Calculated properties

r2SCAN predicts that a TaAsTe(0 0 1) slab (Immm, orthorhombic) (d_slab = 12.9 Å) has a surface energy of 1.16 J/m2.